Simulation summary

DFT-PBEsol predicts that the K_La defect (next to 4 Cu, 10 Ge and 1 Pt) in CuPtLa₂Ge₄ [C2] (1 in every 8 substituted) has a D(E) averaged from about 0.4 eV below to about 0.4 eV above E_F of 0.362 states/eV per atom.

rMS-RPBEl gives RaAs₂O₆ [P-31m] a calculated VBM–CBM gap of 4.0 eV.

hybrid DFT (HSE06) predicts that the (110) surface of Fr2Se3 [Cmc21] (13.0 Å film) has a surface energy σ of 0.1 J/m2.

DD-RSH-CAM predicts that the neutral Sr_Mn defect in MnSr₂S₂F₂ [P-4m2] (simulation box of 28 atoms) has a calculated widest gap in the density of states around E_F of 4.690 eV, a calculated energy separation between the highest filled and lowest empty states of 4.690 eV, a total magnetization of the cell of 5 Bohr magnetons and a maximum local spin moment of 4.458 Bohr magnetons.

DFT-PBEsol predicts that the Nb_Zr defect in half-Heusler PdZrGe [F-43m] (1 in every 8 substituted) has a substitutional energy of 1.9 eV.

DFT-PBEsol predicts that the (100) facet of ordered CuIn₀.₅Al₀.₅Se₂ [I-42m] (slab thickness = 11.3 Å) has a surface energy σ of 0.7 J/m2.

DFT-PBEsol predicts that the neutral V_Pt defect in PtIr₆Fe [P4/mmm] (simulation box of 32 atoms) has a D(E) averaged from about 0.4 eV below to about 0.4 eV above E_F of 1.186 states/eV per atom, a degree of spin polarisation around E_F of 12.45 % and a maximum local spin moment of 2.446 Bohr magnetons.

HISS predicts that the (100) surface of Mg2Ag2In [P4/mbm] (7.5 Å film) (remark: doubtful: it includes the strain energy of another functional's geometry) has a surface energy σ of 0.9 J/m2.

hybrid DFT (HSE06) gives NiZrSi [P6₃mc] a D(E) averaged from about 0.2 eV below to about 0.2 eV above E_F of 0.197 states/eV per atom.

DFT (r2SCAN) gives the (0001) facet of Co₂Si₃ [P-3m1] (slab thickness = 9.3 Å) (remark: doubtful: a missing or small moment may come from starting with too little spin, or none) a D(E) averaged from about 0.2 eV below to about 0.2 eV above E_F of 0.647 states/eV per atom.

HSE12s gives HgAg₂SiSe₂Te₂ [C2] a calculated VBM–CBM gap of 1.3 eV.

PET-OMat-S (machine-learned potential) predicts that VTiS₂ [P-31m] has an isotropic aggregate V_S of 4.647 km/s and a Θ_D (elastic) of 631.3 K.

hybrid DFT (HSE06) gives the (010) facet of SnSi₂Ge₃ [Cmc2₁] (10.5 Å layer with hydrogen surface passivation) (remark: doubtful: it includes the strain energy of another functional's geometry) a surface energy γ relative to the bulk crystal and gas-phase H₂ of 0.157 J/m2.

DFT (r2SCAN) gives the (10-11) facet of Fe₆MgGe₆ [P6/mmm] (slab thickness = 11.3 Å) a D(E) averaged from about 0.2 eV below to about 0.2 eV above E_F of 0.483 states/eV per atom, a degree of spin polarisation around E_F of -24.04 % and a maximum local spin moment of 2.790 Bohr magnetons.

vdW-DF gives the neutral Cᵢ defect in NiRh₃Ca₂ [R-3m] (simulation box of 24 atoms) a D(E) averaged from about 0.4 eV below to about 0.4 eV above E_F of 0.699 states/eV per atom.

vdW-DF2 gives Ga₂V₃TaC₂ [P3m1] (remark: doubtful: it includes the strain energy of another functional's geometry) a formation energy from the elements of -0.4 eV atom⁻¹.